Within r²SCAN+rVV10, Ba2GeTe4 (I-42m) is found to have an E_f of -1.17 eV/atom.